Computed values

Fe<sub>88</sub>B<sub>12</sub> metallic glass (at.%) | r2SCAN meta-GGA (remark: a learned potential made the glass) | harmonic heat capacity (100 K): 0.237 J/(g K) | harmonic heat capacity (150 K): 0.332 J/(g K) | harmonic heat capacity (200 K): 0.386 J/(g K) | harmonic heat capacity (250 K): 0.418 J/(g K) | harmonic heat capacity (300 K): 0.438 J/(g K) | harmonic heat capacity (400 K): 0.461 J/(g K)
a-H<sub>40</sub>Si<sub>37</sub>B<sub>18</sub>C<sub>5</sub> (2.195 g/cc) | r²SCAN+rVV10 (remark: a learned potential made the glass; the alloy has partly unmixed) | harmonic heat capacity (500 K): 1.28 J/(g K) | harmonic heat capacity (600 K): 1.38 J/(g K)
a-B<sub>68</sub>H<sub>27</sub>N<sub>5</sub> (1.881 g/cc) | r²SCAN+rVV10 (remark: a learned potential made the glass; the alloy has partly unmixed) | harmonic heat capacity (500 K): 1.92 J/(g K) | harmonic heat capacity (600 K): 2.13 J/(g K)
amorphous Hf48Y25La18Al9 oxide | r²SCAN+rVV10 (remark: a learned potential made the glass) | harmonic heat capacity (500 K): 0.378 J/(g K) | harmonic heat capacity (600 K): 0.390 J/(g K)
amorphous La57Ti43 oxide | r²SCAN+rVV10 (remark: a learned potential made the glass) | harmonic heat capacity (100 K): 0.189 J/(g K) | harmonic heat capacity (150 K): 0.277 J/(g K) | harmonic heat capacity (200 K): 0.341 J/(g K) | harmonic heat capacity (250 K): 0.387 J/(g K) | harmonic heat capacity (300 K): 0.419 J/(g K) | harmonic heat capacity (400 K): 0.460 J/(g K)
amorphous Fe45B27Co15Ta13 | r2SCAN meta-GGA (remark: a learned potential made the glass) | harmonic heat capacity (100 K): 0.181 J/(g K) | harmonic heat capacity (150 K): 0.251 J/(g K) | harmonic heat capacity (200 K): 0.295 J/(g K) | harmonic heat capacity (250 K): 0.325 J/(g K) | harmonic heat capacity (300 K): 0.344 J/(g K) | harmonic heat capacity (400 K): 0.368 J/(g K)
a-(In<sub>2</sub>O<sub>3</sub>)<sub>0.273</sub>(Al<sub>2</sub>O<sub>3</sub>)<sub>0.165</sub>(SiO<sub>2</sub>)<sub>0.288</sub>(SnO<sub>2</sub>)<sub>0.273</sub> | r²SCAN+rVV10 (remark: a learned potential made the glass) | harmonic heat capacity (500 K): 0.550 J/(g K) | harmonic heat capacity (600 K): 0.573 J/(g K)
a-Al<sub>2</sub>O<sub>3</sub>–Lu<sub>2</sub>O<sub>3</sub> (62 mol% Al<sub>2</sub>O<sub>3</sub>, 38 mol% Lu<sub>2</sub>O<sub>3</sub>) | r²SCAN+rVV10 (remark: a learned potential made the glass) | harmonic heat capacity (100 K): 0.155 J/(g K) | harmonic heat capacity (150 K): 0.239 J/(g K) | harmonic heat capacity (200 K): 0.310 J/(g K) | harmonic heat capacity (250 K): 0.366 J/(g K) | harmonic heat capacity (300 K): 0.409 J/(g K) | harmonic heat capacity (400 K): 0.468 J/(g K)